DFT results

1. RhCl(PF3) + HCl → RhHCl2(PF3) (gas phase, oxidative addition): r2SCAN-D4//ωB97X-D3(BJ) (remark: the same calculation in ωB97M-V missed its lab check on transition metals' reaction enthalpies) enthalpy change from reactants to products at 298 K -156.0 kJ/mol
2. free-standing Hf0.5Zr0.5O2 slab (parent phase: non-polar orthorhombic Pbcn, orientation: (001), cation layers: 5), indexed with a = 5.0 Å, b = 5.7 Å, c = 5.2 Å, alternating Hf/Zr layers, no adsorbates: r2SCAN+rVV10 (remark: not checked against measurements) ⟨q_Bader⟩ of cations in cation layer 1 (surface layer = 1, average of both faces) 2.60 e, ⟨q_Bader⟩ of cations in cation layer 2 (surface layer = 1, average of both faces) 2.67 e, ⟨q_Bader⟩ of cations in cation layer 3 (surface layer = 1, average of both faces) 2.68 e
3. m-HfO2(001) on a-SiO2, Si atom (bonded to 4 O at 1.60 to 1.65 Å; 3.5 Å from the defect's centre; 4.3 Å into the amorphous SiO2 from the interface) at interstitial H (charge +1; 6.7 Å into the amorphous SiO2 from the interface) in a stack: PBEsol ΔSCF on HSE06 geometries (remark: atoms' shifts narrowly missed their lab check; one small model of the interface; the frozen core made Si's shifts 12% too large in test molecules) Si 2p CLS vs. mean BE inside defect-free a-SiO2 0.76 eV, Si 2p core-level shift in the initial-state approximation, relative to the average for atoms inside the amorphous SiO2 in the absence of the defect 0.87 eV, final-state relaxation component of the silicon 2p photoemission shift from the average line inside the amorphous SiO2 before the defect is introduced -0.11 eV
4. polar orthorhombic (Pca21) Hf0.5Zr0.5O2 with Gd on 6.25% of the cation sites and compensating vacancies on 1.56% of the O sites, (001) thin film, in-plane biaxial strain +1%, one Hf15Zr15Gd2O63 quasirandom supercell, homogeneous ferroelectric switching along the polar/spacer layer-exchange path: LDA (remark: not checked against measurements) ΔE_sw (switching barrier) 39.8 meV per formula unit, energy difference between the reversed and initial states at fixed dopant positions 17.0 meV per formula unit, half of the polarisation reversal 2P_s along the c-axis 48.3 μC/cm²
5. single P-for-Si substitution in the terminating Co/Si plane of CoSi2(110): r2SCAN+rVV10 on rescaled rev-vdW-DF2 geometries (remark: the same calculation in rev-vdW-DF2 missed its lab check on pure metals) formation energy of substitutional P at the Si site relative to PH3(g) − 3/2 H2(g) and Si(s) -0.63 eV, solute segregation energy (zero at the corresponding site 3.8 Å deep, negative where this site is more stable) -0.52 eV
6. amorphous Si3N4 with surface densities of 4.3 NH2 and 4.3 NH per nm², reaction N-H* + Hf(NEtMe)4 → N-Hf(NEtMe)3* + HNEtMe (Hf(NEtMe)4 = tetrakis(ethylmethylamido)hafnium) at a full inhibitor layer of acetic acid (bound by AcOH + NH2* → C2H3O2* + NH3; 4.3 per nm²), cell footprint 1.16 nm²: ωB97M-V//r2SCAN+rVV10 (remark: not checked against measurements; its edge-sharing tetrahedra may be unusually reactive; one patch of a glass that a learned potential made; the slab has a lower form) apparent activation energy relative to the separated reactants 0.67 eV, E_TS(inhibited) − E_TS(uninhibited), each at its best site 1.48 eV, ΔE_r for forming the adsorbed products from the non-interacting reactants 0.04 eV, ΔE_rxn (separated reactants → separated products) -0.51 eV
7. clean Ir(111), surface Ir atom (bonded to 9 Ir, and to N of the adsorbate; 0.2 Å above the adsorbate-free surface's top heavy atom; one of 2 alike) beside intact adsorbed Ti(NMe2)4, surface concentration Γ = 0.98 nm⁻²: RPBE ΔSCF on r2SCAN+rVV10 geometries (remark: its lab check passed, but had no case like this) Ir 4f7/2 core-level binding energy (CLBE, Fermi-level reference, aligned to one measured peak) 60.68 eV, binding energy offset of the iridium 4f7/2 photoemission peak from the substrate's own peak -0.13 eV
8. α-cristobalite SiO2(101) with 4.9 single Si-OH groups per nm², reaction O-H* + SiMe3Cl + H2O → O-SiMe3* + HCl + H2O (first ligand exchange), cell cross-section 1.63 nm² parallel to the surface: r2SCAN+rVV10 ZPE correction to the activation barrier, relative to the adsorbed state 0.01 eV, ZPE correction to the apparent activation barrier, measured from the separated reactants 0.15 eV, zero-point correction to the co-adsorption energy of both molecules before reaction 0.14 eV, difference in zero-point energy between the separated products and the separated reactants (products minus reactants) -0.10 eV
9. dissociation of adsorbed CH3I into adsorbed CH3 and adsorbed I on the Si-terminated (021) surface of C49-TiSi2 (indexed with a < c < b): harmonic transition-state theory on r2SCAN+rVV10//rev-vdW-DF2 (remark: the same calculation in rev-vdW-DF2 missed its lab check on barriers) 200 °C forward rate constant, log10(k/s⁻¹) 6.6, 300 °C forward rate constant, log10(k/s⁻¹) 7.7, 400 °C forward rate constant, log10(k/s⁻¹) 8.5, log10 of the reverse rate constant in s⁻¹ at 300 °C, per site at unit coverages -11.9, reactive sticking coefficient at 300 °C (log10) -3.2
10. pristine (010) facet of Pnma NiSi (smallest lattice constant b), I atom (bonded to Si, and to Si of the surface) of intact adsorbed SiH2I2, surface concentration Γ = 0.89 nm⁻²: r2SCAN+rVV10 (remark: the thin slab distorts; the surface is metastable, as it has a lower form; partly dissociated, with a bond stretched by over 18%; at best metastable, as a reacted form is lower) d_I-Si 2.73 angstrom, distance from adsorbate I to the bonded surface Si atom 2.70 angstrom, z − z(top heavy atom of the adsorbate-free surface) 2.4 angstrom
11. t-Hf0.5Zr0.5O2:Al (P42/nmc) with 12.5% Al on the cation sublattice and 3.12% charge-compensating V_O on the O sublattice, epitaxially strained to the (001) plane of the polar phase at +2% biaxial strain, in its own lowest-energy orientation, single Hf14Zr14Al4O62 SQS: HSE06 on r2SCAN+rVV10 geometries (remark: not checked against measurements; the tetragonal cell is distorted, and is tetragonal only on average) calculated energy band gap (counting any defect levels) 5.33 eV
12. B19 WIr: r2SCAN + SOC + Boltzmann transport (remark: the same calculation in r2SCAN missed its lab check) λ_a at 295 K, electron mean free path from (ρλ)_a/ρ_ph,a 5.61 nm, electron mean free path λ along b at 295 K, from the ρλ product and the phonon-limited resistivity 5.60 nm, phonon-limited electron mean free path at 295 K along the c axis, calculated as ρλ divided by the phonon-limited resistivity 7.16 nm, current-weighted average electronic mean free path in the a direction at 295 K 6.82 nm, electron mean free path along [010], weighted by contribution to the current, at 295 K 6.52 nm, current-weighted electron mean free path along the c axis at 295 K 7.98 nm
13. substitutional N atom in the topmost atomic layer of the stepped Ru(10-15) surface, N moves off-site on relaxation: rev-vdW-DF2 vertical offset of N above the highest atoms of the clean substrate -0.77 angstrom, off-site relaxation distance of nitrogen 0.89 angstrom, d_min(N–Ru) 1.96 angstrom, q_Bader(N) -0.86 e, greatest distance moved by a host atom 0.12 angstrom
14. 2H-tungsten diselenide in P63/mmc, point defect I_Se, under the most favourable growth conditions for the dopant, Δμ_I = -1.06 eV and Δμ_Se = -0.92 eV relative to the elemental phases: r2SCAN+rVV10 with HSE06 band edges (remark: not checked against measurements) defect formation energy ΔH_D,q (q = +1, E_F = E_V) 1.43 eV, defect formation energy ΔH_D,q (q = 0, E_F = E_V) 2.62 eV, ΔH_f (E_F = E_VBM + E_g/2) 2.18 eV
15. wurtzite CoO(0001) with 5.7 bridging OH per nm² (a model of cobalt's native oxide), MoCl5 adsorbed on a full inhibitor layer of acetylacetone (enol) (bound by Hacac + OH* → C5H7O2* + H2O; 2.8 per nm²), 1.40 nm² cell: transition-state theory on HSE06-D3(BJ)//r2SCAN+rVV10 (remark: not checked against measurements; a surface atom is drawn up, over an unknown barrier; with estimated vibrations) Arrhenius E_des for intact molecular desorption at 400 °C 3.59 eV, log10 of the molecular desorption rate constant in s⁻¹ at 250 °C -16.9, log10 of the molecular desorption rate constant in s⁻¹ at 400 °C -9.2, log10 of the molecular desorption rate constant in s⁻¹ at 550 °C -4.3
16. decomposition of surface-bound CH3CH to surface-bound CH3C and hydrogen adatom on Cu(111): RPBE//rev-vdW-DF2 (remark: not checked against measurements) reaction energy relative to isolated adsorbed species, without coadsorbate interactions 0.18 eV